DFT results

| formula | symmetry | theory | result |
|---|---|---|---|
| hexagonal ZrMn₆GaSi₅ | P6̄m2 | GGA-PBEsol | elastic constant C44 120.0 GPa; maximum local spin moment 1.622 μ_B; Voigt-Reuss-Hill Poisson ratio ν_VRH 0.208; polycrystalline longitudinal sound velocity 7.237 km s⁻¹; polycrystalline shear wave velocity 4.396 km s⁻¹; elastic Debye temperature θD 620.7 K |
| tetragonal LiGaGeO₄ | I4̄ | MACE-MPA-0 (machine-learned potential) | elastic constant C44 52.86 GPa; Voigt-Reuss-Hill Poisson ratio ν_VRH 0.244; polycrystalline longitudinal sound velocity 5.103 km s⁻¹; polycrystalline shear wave velocity 2.969 km s⁻¹; elastic Debye temperature θD 415.2 K |
| hexagonal La₂PdNiSb₂ | P6̄m2 | PET-OMat-S (machine-learned potential) | elastic constant C44 34.76 GPa; Voigt-Reuss-Hill Poisson ratio ν_VRH 0.333; polycrystalline longitudinal sound velocity 3.895 km s⁻¹; polycrystalline shear wave velocity 1.947 km s⁻¹; elastic Debye temperature θD 223.1 K |
| Y3O | P6322 | SevenNet-l3i5 (machine-learned potential) | elastic constant C44 10.20 GPa; Voigt-Reuss-Hill Poisson ratio ν_VRH 0.429; polycrystalline longitudinal sound velocity 4.463 km s⁻¹; polycrystalline shear wave velocity 1.571 km s⁻¹; elastic Debye temperature θD 189.8 K |
| ZnSiN2 | R3m | PET-MAD-S 1.6 (machine-learned potential) | elastic constant C44 83.46 GPa; Voigt-Reuss-Hill Poisson ratio ν_VRH 0.274; polycrystalline longitudinal sound velocity 8.120 km s⁻¹; polycrystalline shear wave velocity 4.530 km s⁻¹; elastic Debye temperature θD 687.1 K |
| Mn6FeGaO2 | Fm-3m | r²SCAN | elastic constant C44 67.40 GPa; maximum local spin moment 3.567 μ_B; Voigt-Reuss-Hill Poisson ratio ν_VRH 0.189; polycrystalline longitudinal sound velocity 4.857 km s⁻¹; polycrystalline shear wave velocity 3.007 km s⁻¹; elastic Debye temperature θD 421.3 K |
| rhombohedral In₂Ga₂AsSb₃ | R3̄m | r²SCAN | elastic constant C44 31.76 GPa; Voigt-Reuss-Hill Poisson ratio ν_VRH 0.314; polycrystalline longitudinal sound velocity 3.747 km s⁻¹; polycrystalline shear wave velocity 1.953 km s⁻¹; elastic Debye temperature θD 223.6 K |
| rhombohedral SrNiZnSi | R3m | SevenNet-l3i5 (machine-learned potential) | elastic constant C44 21.63 GPa; Voigt-Reuss-Hill Poisson ratio ν_VRH 0.300; polycrystalline longitudinal sound velocity 4.556 km s⁻¹; polycrystalline shear wave velocity 2.434 km s⁻¹; elastic Debye temperature θD 297.6 K |
| cubic Hf₃Sn | Pm3̄m | r²SCAN | elastic constant C44 90.41 GPa; Voigt-Reuss-Hill Poisson ratio ν_VRH 0.292; polycrystalline longitudinal sound velocity 3.919 km s⁻¹; polycrystalline shear wave velocity 2.124 km s⁻¹; elastic Debye temperature θD 254.0 K |
| tetragonal Hf₄MnPd₃ | P4/mmm | PET-OMat-S (machine-learned potential) | elastic constant C44 44.28 GPa; Voigt-Reuss-Hill Poisson ratio ν_VRH 0.395; polycrystalline longitudinal sound velocity 3.858 km s⁻¹; polycrystalline shear wave velocity 1.608 km s⁻¹; elastic Debye temperature θD 208.1 K |
| rhombohedral V₄Nb | R3̄m | MACE-MPA-0 (machine-learned potential) | elastic constant C44 44.65 GPa; Voigt-Reuss-Hill Poisson ratio ν_VRH 0.441; polycrystalline longitudinal sound velocity 5.206 km s⁻¹; polycrystalline shear wave velocity 1.698 km s⁻¹; elastic Debye temperature θD 236.5 K |
| tetragonal Fe₃CoPt₄ | P4/mmm | EAM (force field) | elastic constant C44 90.34 GPa; Voigt-Reuss-Hill Poisson ratio ν_VRH 0.375; polycrystalline longitudinal sound velocity 4.277 km s⁻¹; polycrystalline shear wave velocity 1.915 km s⁻¹; elastic Debye temperature θD 274.5 K |
| cubic ZrAgZn₂ | Fm3̄m | N12 | elastic constant C44 54.41 GPa; Voigt-Reuss-Hill Poisson ratio ν_VRH 0.319; polycrystalline longitudinal sound velocity 4.502 km s⁻¹; polycrystalline shear wave velocity 2.319 km s⁻¹; elastic Debye temperature θD 303.4 K |
| tetragonal AgAu₂InBi₂ | P4̄m2 | SevenNet-0 (machine-learned potential) | elastic constant C44 6.31 GPa; Voigt-Reuss-Hill Poisson ratio ν_VRH 0.454; polycrystalline longitudinal sound velocity 2.405 km s⁻¹; polycrystalline shear wave velocity 0.701 km s⁻¹; elastic Debye temperature θD 79.69 K |
| rhombohedral SrTaSb₂ | R3̄m | MACE-MPA-0 (machine-learned potential) | elastic constant C44 48.44 GPa; Voigt-Reuss-Hill Poisson ratio ν_VRH 0.280; polycrystalline longitudinal sound velocity 3.497 km s⁻¹; polycrystalline shear wave velocity 1.934 km s⁻¹; elastic Debye temperature θD 211.1 K |
| tetragonal MgB₂GeN₄ | I4̄2m | PET-MAD-S 1.6 (machine-learned potential) | elastic constant C44 165.4 GPa; Voigt-Reuss-Hill Poisson ratio ν_VRH 0.256; polycrystalline longitudinal sound velocity 10.23 km s⁻¹; polycrystalline shear wave velocity 5.854 km s⁻¹; elastic Debye temperature θD 950.3 K |